Calculated properties

r²SCAN run on intermetallic CaPtIn₂ (space group Cmcm, #63) finished: formation energy = -0.82 eV/atom
r²SCAN run on intermetallic Na₄CuAu (space group I422, #97) finished: formation energy = -0.06 eV/atom
r²SCAN run on calcium palladium hydride (Ca₂PdH₅) (space group I4mm, #107) finished: formation energy = -0.56 eV/atom
r²SCAN+rVV10 run on lutetium telluride (LuTe₅) (space group P4/nmm, #129) finished: formation energy = -0.58 eV/atom
r²SCAN+rVV10 run on cesium thorium chloride (Cs₂ThCl₆) (space group Fm-3m, #225) finished: formation energy = -2.54 eV/atom [expt.: Cs2ThCl6 (P-3m1): formation enthalpy = -508.7 kcal/mol (298 K, solution calorimetry)]
r²SCAN run on scandium titanium tantalum oxide (ScTiTaO₆) (space group Cmmm, #65) finished: formation energy = -3.40 eV/atom
r²SCAN run on potassium sodium aluminum fluoride (KNa₂Al₃F₁₂) (space group C2/m, #12) finished: formation energy = -3.58 eV/atom
r²SCAN run on intermetallic Li₄Hg₃Sn (space group Im-3m, #229) finished: formation energy = -0.36 eV/atom
r²SCAN run on HNaSe (space group R3m, #160) finished: formation energy = -0.71 eV/atom [expt.: HNaSe (phase not stated): formation enthalpy = -27.8 kcal/mol (298 K)]
rev-vdW-DF2 run on HgPS₂Se (space group P-1, #2) finished: formation energy = -0.17 eV/atom
r²SCAN run on strontium silver arsenide (SrAg₄As₂) (space group R-3m, #166) finished: formation energy = -0.38 eV/atom
r²SCAN run on BeFHO (space group Pmn2₁, #31) finished: formation energy = -2.40 eV/atom